compound; space group; system; experiment; theory; remark; result
orthorhombic S4SnTi; Imma, orthorhombic; -; -; DFT (LDA); doubtful: it includes the strain energy of another functional's geometry; formation energy -0.88 eV/atom
monoclinic BiSb3Se3Te3; Cm, monoclinic; Vac_Se (q = 0) defect (next to 6 Sb), 30-atom cell, from the pure elements; -; BLYP+D3; doubtful: it includes the strain energy of another functional's geometry; formation energy 1.99 eV
zinc-blende boron nitride; -; -; band gap 6.4 eV (zincblende, 300 K); LDA+U; -; "calculated widest gap near the Fermi level 4.391 eV; calculated gap between filled and empty levels 4.391 eV"
ZnSe; -; (110) film, about 8 Å thick; -; revPBE; -; electron affinity 3.54 eV
tetragonal NNbTa(100) surface; P4/nmm, tetragonal; 7.8 Å film; -; DFT-PBE; -; surface energy 2.36 J/m2
monoclinic B2C3Th3; P2/m, monoclinic; -; -; DFT-PBEsol; -; density of states within about 0.2 eV of the Fermi level 0.373 states/eV per atom
Ta2Mo; Fmmm; -; -; DFT-PBE; -; "transverse speed of sound in a polycrystal 2.171 km/s; elastic Debye temperature 280.7 K"
trigonal GaIn3Se2Te2; P3m1, trigonal; -; -; MACE-MPA-0+D3(BJ) (machine-learned potential); -; formation energy -0.40 eV/atom